Simulation summary

bare molybdenum(110), reaction Ru(EtCp)(NC4H4) → C11H12NRu* + H* (by C-H scission; Ru(EtCp)(NC4H4) = (ethylcyclopentadienyl)(pyrrolyl)ruthenium), 1.12 nm² cell; r²SCAN+rVV10; C–H separation at the saddle point for the bond that breaks: 1.52 Å; TS imaginary frequency (lower bound): 995 cm⁻¹; ZPE(TS) − ZPE(separated reactants): -0.31 eV
N dopant at the O site of amorphous In-Ga-O with cation ratio In:Ga = 1:5, at an O site originally bonded to Ga at 1.85 Å, Ga at 1.90 Å, Ga at 1.91 Å; r2SCAN (remark: a learned potential made the glass; not checked against measurements, and a related check on crystals missed; a single hole may be bound too weakly; one site in one model); defect correlation energy U_eff: -0.18 eV
heavily gallium-doped silicon (Fd-3m, 3.12% of sites substituted, 1.5×10²¹ cm⁻³), periodic array of neutral dopants, at the undoped r2SCAN lattice, no spin-orbit coupling; LAK on r²SCAN geometries (remark: not checked against measurements); energy shift of the top of the valence band on doping, with the cores of the host atoms lined up: 0.229 eV; unfolded spectral weight of the valence band maximum: 92 %; Ga share of the VB edge: 8.7 %; change in CBM energy due to doping, with the host atom cores as reference: 0.118 eV; band-unfolding weight of the CBM state: 98 %; Ga-projected weight of the conduction-band edge: 2.9 %
reaction Ir(acac)3* → Ir(acac)2* + acac* on Ir(111) precovered with 1.2 acac per nm², 1.61 nm² cell, acac: acetylacetonate; optB88-vdW//rev-vdW-DF2 (remark: the same calculation in rev-vdW-DF2 missed its lab check on clean surfaces' barriers; the barrier may be far too high, as the path may not begin at the reactant's lowest pose; any barrier to entering the layer is left out; DFT didn't follow the whole path); E_a,app (from the gas-phase reactant): -0.60 eV
an O vacancy with added H near the interface of amorphous Al2O3 on amorphous InGa3Zn2O8, 4.9 Å into the amorphous InGa3Zn2O8 from interface 1; HSE06 (remark: one site in one model; a lower structure may be missing; the passivant doesn't stay bonded at the defect; not checked against measurements); H binding energy at fixed charge state q = +2 (free-atom reference, positive = bound): 2.42 eV
bixbyite-structure In2O3(111) fluorinated to 3.4 F per nm², ligand transfer F* + Si(CH3)4 → CH3* + SiF(CH3)3, which hands CH3 to a top In atom (originally bonded to 3 O and 3 F), 1.78 nm² cell; RPBE//r²SCAN+rVV10 (remark: not checked against measurements); adsorption energy of the unreacted molecule (negative = exothermic): 0.30 eV; energy of the separated products relative to the separated reactants: 0.45 eV; energy of reaction from the isolated reactants to the adsorbed products, without desorption: 0.86 eV; energy change on desorption of the gaseous product: -0.41 eV
N_O in low-density a-InGaZnO4 (5.53 g/cm³), at an O site originally bonded to Zn at 1.82 Å, Ga at 1.90 Å, In at 2.21 Å, In at 2.49 Å, Fermi level at the conduction band minimum, against ½N2 and ½O2; DD-PBE0 (remark: a learned potential made the glass; not checked against measurements, and a related check on crystals missed; one site in one model); E^f (q = +1): 7.09 eV; E^f (q = -1): 3.07 eV
unsupported c-ZrO2(111) film (P-43m, 5 cation layers), in-plane lattice relaxed, with areas as cut, bare, held to its symmetry; one-shot HSE06 on r²SCAN+rVV10 orbitals and geometries (remark: this method missed its lab check; keeps its phase only while its symmetry is held; the k-mesh can miss a band edge); bulk-referenced ionization potential on the side with the higher vacuum level: 8.49 eV; bulk-referenced ionization potential on the side with the lower vacuum level: 8.39 eV
TiBr4* dissociation to TiBr3* + Br* on the (110) face of the γ phase of TiAl, Al-terminated; optB88-vdW//rev-vdW-DF2 (remark: this method puts whole depositions too far uphill); energy of reaction with all species adsorbed separately: 0.27 eV
beta-Ga2O3, C atom occupying an O lattice site neighboring a Si atom occupying a Ga lattice site, in its lowest form at each charge; HSE06 (remark: the supercell may bias an open shell's anisotropy; not checked against measurements); ΔE_f (q = 0) at a hydrostatic volume change ΔV/V_0 = -1.5%: -2 meV; ΔE_f (q = 0) at a hydrostatic volume change ΔV/V_0 = +1.5%: 0 meV; formation enthalpy change of the defect in charge state 0 with -2% equibiaxial strain in the (001) plane: 135 meV; formation enthalpy change of the defect in charge state 0 with +2% equibiaxial strain in the (001) plane: -135 meV; change in defect formation energy at -1% strain under uniaxial stress along [100], charge state 0: 8 meV; change in defect formation energy at +1% strain under uniaxial stress along [100], charge state 0: -7 meV
amorphous In-Ga-Zn oxide (In:Ga:Zn = 1:4:1), Ga atom (neighbours O at 1.88, 1.92, 1.93, 1.95 and 1.97 Å; nearest metal Ga at 2.93 Å; 2.12 Å from the defect) at an O vacancy (charge +2; the missing O was bonded to 3 Ga; nearest metals Ga at 1.8 Å, Ga at 2.1 Å, Ga at 2.3 Å, In at 2.8 Å and Ga at 3.3 Å); HSE06 on r²SCAN geometries (remark: such values missed their lab check; a learned potential made the glass; includes a lasting rearrangement of the glass); ⁷¹Ga C_Q: -15.1 MHz; asymmetry η_Q of the quadrupole coupling tensor: 0.74
zinc-blende GaAs, Cu atom occupying a Ga lattice site, in its lowest form at each charge; HSE06; ΔE_f (q = 0) at a hydrostatic volume change ΔV/V_0 = -1.5%: -32 meV; ΔE_f (q = 0) at a hydrostatic volume change ΔV/V_0 = +1.5%: 29 meV; change in defect formation energy at -2% biaxial strain in the (001) plane, most favorable orientation, charge state 0: -198 meV; formation energy at -1% strain under [110] uniaxial stress relative to the unstrained crystal, charge state 0, energetically most favourable orientation: -41 meV; formation energy at +1% strain under [110] uniaxial stress relative to the unstrained crystal, charge state 0, energetically most favourable orientation: -36 meV
single Zn atom on freestanding 1H-MoSe2 monolayer with two adjacent Se column vacancies (four Se atoms missing); HSE06+rVV10 on r²SCAN+rVV10 geometries (remark: not checked against measurements; assumes that the spin changes freely; leaving the opening costs more); permeation barrier across the sheet, referenced to the landing site: 0.30 eV
CH3O adsorbed on Al/Ni-terminated NiAl(110), 0.94 nm² cell; RPBE//rev-vdW-DF2 (remark: not checked against measurements); mean formation energy per adsorbate at 1.1 per nm², referenced to CH4(g), H2O(g) and H2(g): 0.98 eV; mean formation energy per adsorbate at 3.2 per nm², referenced to CH4(g), H2O(g) and H2(g): 0.97 eV; mean formation energy per adsorbate at 4.3 per nm², referenced to CH4(g), H2O(g) and H2(g): 0.97 eV; mean formation energy per adsorbate at 5.3 per nm², referenced to CH4(g), H2O(g) and H2(g): 1.02 eV; mean formation energy per adsorbate at 6.4 per nm², referenced to CH4(g), H2O(g) and H2(g): 1.04 eV; mean formation energy per adsorbate at 7.5 per nm², referenced to CH4(g), H2O(g) and H2(g): 1.09 eV
HfSiO4 in I41/amd, interstitial Al, in the lowest form on its migration path; PBEsol (remark: not checked against measurements); ΔV_rel (q = +3, E_F = E_V): 8.8 Å^3; defect relaxation volume in charge state +3 at E_F = E_CBM: 19.8 Å^3
β-SiC, Al atom occupying a C lattice site, charge +1, 2 unpaired electrons, no free-carrier scattering, 1e20 defects/cm³; r²SCAN + T-matrix and Boltzmann transport (remark: this method missed its lab check on dopants that give free carriers; the defect's scattering is probably a little low; leaves out scattering by the defect's spin or reorientation; may not be converged in the phonon mesh; rough, as its electronic state depends on the k-points); phononic thermal conductivity k_ph at 200 K: 262 W/m·K; phononic thermal conductivity k_ph at 400 K: 149 W/m·K; phononic thermal conductivity k_ph at 600 K: 108 W/m·K
elementary step CHNH2* + * → CHNH* + H* on tetragonal MoSi2(112) with Si termination; RPBE//rev-vdW-DF2 (remark: the surface itself rearranges); forward activation barrier from the adsorbed reactant: 1.18 eV
SiH4* + Cl* → SiH3* + HCl* on the Si-terminated PtSi(011) surface (b < a < c); rev-vdW-DF2 (remark: not checked against measurements); energy of reaction with all species adsorbed separately: 0.62 eV
MnOCl⁺(g) dissociating from its rearranged geometry to MnCl⁺(g) and O(g); ωB97M-V//ωB97X-D3(BJ) (remark: not checked against measurements; a ground state's spin is unsure); reaction energy for dissociation at 0 K: 1.91 eV
F-covered α-cristobalite SiO2(101), 4.9 F per nm², reaction Si* + F* + Hhfac(g) → Si(hfac)* + HF(g) at a top Si atom (originally bonded to 3 O and 1 F), 1.63 nm² cell; r²SCAN+rVV10 (remark: not checked against measurements); reaction energy of the ligand's uptake: 0.64 eV
gaseous TiClBr3, name: tribromochlorotitanium; ωB97M-V//ωB97X-D3(BJ); E(cation, optimized) − E(cation, neutral geometry): -0.41 eV; ΔE_relax (anion, neutral geometry → anion geometry): -0.51 eV
180° ferroelectric domain wall parallel to (100) in the polar orthorhombic (Pca2_1) phase of Hf0.5Zr0.5O2, with the tetragonal pattern kept and the polar layers shifted by half a cell, cations ordered in planes that alternate along c; PBEsol (remark: not checked against measurements); change in polarization across the wall, with oxygen staying in its cation tetrahedron: 108.8 μC/cm2
non-crystalline In–Ga–Zn oxide with [In]:[Ga]:[Zn] = 1:2:1, O atom (bonded to 2 In, 1 Ga and 1 Zn; 3.00 Å from the defect) at an O vacancy holding two H (charge 0; as two H on metals; the missing O was bonded to 1 Ga and 3 Zn; nearest metals Zn at 1.7 Å, Zn at 1.9 Å, Zn at 1.9 Å, Ga at 2.4 Å and In at 3.5 Å); LAK on r²SCAN geometries (remark: such values missed their lab check; a learned potential made the glass; includes a lasting rearrangement of the glass); nuclear quadrupole coupling constant C_Q of ¹⁷O: 2.71 MHz
vacancy-compensated Eu-doped Pca2₁ Hf0.5Zr0.5O2, Eu on 6.25% of cation sites and vacancies on 1.56% of O sites, stress-free, one quasi-random Hf15Zr15Eu2O63 cell; HSE06; one third of the trace of the static dielectric tensor at fixed strain: 23.1; ε_11^S (static, a = long axis): 19.9; clamped static relative permittivity along b: 24.3; static dielectric constant parallel to the polarization axis c at constant strain: 25.0